[r2SCAN+rVV10] MgRhZr (Pnma), (001) face, 4.1 Å thin film (remark: doubtful: it includes the strain energy of another functional's geometry): γ_surf = 2.06 J m⁻²